Computed values

At the HSE level, the (11-20) surface of Ti3VC2P2 [P3m1] (4.7 Å film) shows an average DOS within approximately ±0.2 eV of the Fermi level of 0.303 states/eV per atom. According to SG4, V5Ir [Cmmm] has an average DOS within approximately ±0.2 eV of the Fermi level of 0.787 states/eV per atom. At the HSE level, a (001) film of Rh-Ni compound Rh2Ni3 (slab thickness ca. 13 Å, Miller indices {110} referred to the underlying cubic lattice) shows an average DOS within approximately ±0.2 eV of the Fermi level of 0.361 states/eV per atom, a spin polarization near the Fermi level of -29.59 % and a maximum atom-resolved spin moment of 1.244 Bohr magnetons. According to r²SCAN+D3(BJ), the (10-11) surface of Y4SeS2 [R-3m] (film thickness 6.6 Å) has an average DOS within approximately ±0.2 eV of the Fermi level of 0.861 states/eV per atom. At the rMS-RPBEl level, gold bismuth antimonide (AuBi2Sb) [R-3m] shows an average DOS within approximately ±0.2 eV of the Fermi level of 0.470 states/eV per atom and a ⟨vF⟩ of 12.05 10⁵ m/s. At the GGA-PBEsol level, the (101) surface of ordered CoIn0.2Al0.8 [P4/mmm] (film thickness 11.1 Å) shows an average DOS within approximately ±0.2 eV of the Fermi level of 0.660 states/eV per atom, a spin polarization near the Fermi level of -20.86 % and a maximum atom-resolved spin moment of 1.475 Bohr magnetons. According to HISS+SOC, the (11-20) surface of Mg-Sc-Cu-Ga compound MgScCu2Ga2 [P-3m1] (film thickness 10.6 Å) has an average DOS within approximately ±0.2 eV of the Fermi level of 0.382 states/eV per atom. At the r²SCAN level, the (001) surface of VFePt2 [Pmmn] (9.4 Å film) (remark: doubtful) shows an average DOS within approximately ±0.2 eV of the Fermi level of 0.608 states/eV per atom, a spin polarization near the Fermi level of -46.86 % and a maximum atom-resolved spin moment of 3.268 Bohr magnetons. According to GGA-PBEsol, a (110) film of PtRu3GeSi3 (roughly 11 angstroms thick) has an average DOS within approximately ±0.2 eV of the Fermi level of 0.327 states/eV per atom. According to r²SCAN+SOC, the (110) surface of Hf-Zn compound HfZn8 [I4/mmm] (film thickness 11.7 Å) has an average DOS within approximately ±0.2 eV of the Fermi level of 0.372 states/eV per atom. According to DFT-LDA, the (100) surface of La-Ag-Al compound LaAg3Al [I4mm] (film thickness 4.3 Å) (remark: doubtful) has an average DOS within approximately ±0.2 eV of the Fermi level of 0.831 states/eV per atom. At the HSE level, the Ir-Co-Pt compound IrCo2Pt [R-3m] shows an average DOS within approximately ±0.2 eV of the Fermi level of 0.458 states/eV per atom, a spin polarization near the Fermi level of -4.32 % and a maximum atom-resolved spin moment of 2.130 Bohr magnetons. According to HSE03, the (10-10) surface of hexagonal PdTe (film thickness 10.8 Å) has an average DOS within approximately ±0.2 eV of the Fermi level of 0.392 states/eV per atom. At the r²SCAN level, Fe5Co4Pd [P4/m] shows an average DOS within approximately ±0.2 eV of the Fermi level of 0.643 states/eV per atom, a spin polarization near the Fermi level of -59.33 % and a maximum atom-resolved spin moment of 3.159 Bohr magnetons. At the GGA-PBEsol level, a (010) film of NbTa2AsP2 (t_film ≈ 15 Å, surface ∥ parent {10-10}_hex, Mo replacing the outermost Ta) shows an average DOS within approximately ±0.2 eV of the Fermi level of 0.464 states/eV per atom. At the DFT-LDA level, the (010) surface of Ag-Cu compound AgCu5 [Cmmm] (film thickness 16.4 Å) (remark: doubtful) shows an average DOS within approximately ±0.2 eV of the Fermi level of 0.373 states/eV per atom.